Cu in Fm-3m, S-S pair (S on Cu's site), periodic simulation cell of 108 sites | RPBE on rescaled r2SCAN geometries (remark: not checked against measurements; the two sharing one site, which wasn't tried, may be lower; the interaction reaches far, so further shells and periodic images may matter; only an order of magnitude, with no vibrational entropy) | equilibrium log₁₀[c_pair/(c1 c2)] in dilute solution at 100 °C (c1 and c2 for unpaired atoms, all concentrations per host atom) 5.3 | equilibrium log₁₀[c_pair/(c1 c2)] in dilute solution at 400 °C (c1 and c2 for unpaired atoms, all concentrations per host atom) 3.3
Al in Fm-3m, Cu-Cu pair (Cu on Al's site), 108-site supercell | RPBE on rescaled r2SCAN geometries (remark: not checked against measurements; takes r2SCAN's k-mesh correction, which is too large for this functional; may not be converged with the k-mesh; only an order of magnitude, with no vibrational entropy) | equilibrium log₁₀[c_pair/(c1 c2)] in dilute solution at 100 °C (c1 and c2 for unpaired atoms, all concentrations per host atom) 1.9 | equilibrium log₁₀[c_pair/(c1 c2)] in dilute solution at 400 °C (c1 and c2 for unpaired atoms, all concentrations per host atom) 1.6